Calculated properties

Task: estimate the rev-vdW-DF2 result for a sheet of WS2.
Answer: electron affinity 3.99 eV